First-principles data

HSE12 run on tetragonal Br2 Cs1 F4 Rb1 Te1 (I4̄m2) finished: V/N = 30.2 Å3/atom
TPSS run on tetragonal B1 In2 P3 (I4̄m2) finished: V/N = 20.7 Å3/atom